Task: estimate the r²SCAN+rVV10 result for Pt3Pb3Se5Te [P3m1] (remark: doubtful: it includes the strain energy of another functional's geometry).
Answer: formation energy -0.3 eV per atom

Task: estimate the r2SCAN result for TiMnCoGa [F-43m] ((001)-plane biaxial strain: -2.4%) (remark: doubtful).
Answer: volume 13 Å³ per atom

Task: estimate the HSE06 result for TaAl8 [I4/mmm].
Answer: volume 16 Å³ per atom

Task: estimate the PBEsol result for Ag2CuPO4 [P1] (+0.8% uniaxial deformation along [001]).
Answer: hole mass (harmonic mean over directions) 2.361 m_e, energy relative to the unstrained cell 0.073 meV/atom and uniaxial stress, positive in tension 0.503 GPa

Q: What does optB88-vdW give for VFe5S8 [Pm] (at 20 GPa)?
A: The density of states within about 0.4 eV of the Fermi level is 0.605 states/eV per atom.

Task: estimate the r2SCAN result for ordered Sc2Rh4ZnIn0.5Ga0.5 [I4/mmm].
Answer: density 8.970 g/cm³, mean distance to the nearest neighbour 2.684 Å, lattice constant a 6.247 Å, lattice constant c 12.51 Å and mean distance from the In site to its 14 nearest neighbours 2.912 Å

Task: estimate the rev-vdW-DF2 result for Ag3Pd3InSb [Imm2].
Answer: computed band gap 0.0 eV

Task: estimate the MACE-MPA-0 (machine-learned potential) result for ScBiRu2O6 [C2/m].
Answer: shear modulus (Hill average) 54.92 GPa, Young's modulus (Hill average) 148.8 GPa, Poisson's ratio (Hill average) 0.355, longitudinal speed of sound in a polycrystal 5.670 km/s, transverse speed of sound in a polycrystal 2.691 km/s and elastic Debye temperature 392.7 K